Computed values

Be<sub>2</sub>Ge (Fm-3m) by DFT (r2SCAN) → E<sub>form</sub> 0.22 eV per atom
Sr2LuInTe4 (P2/m) by PET-OMat-S (machine-learned potential) → E<sub>form</sub> -1.27 eV per atom
Mg<sub>4</sub>O<sub>8</sub>PbSi (P3m1) by rMS-RPBEl → E<sub>form</sub> -2.12 eV per atom
Cd2PbSe2Te (P3m1) by MACE-MPA-0 (machine-learned potential) → E<sub>form</sub> -0.48 eV per atom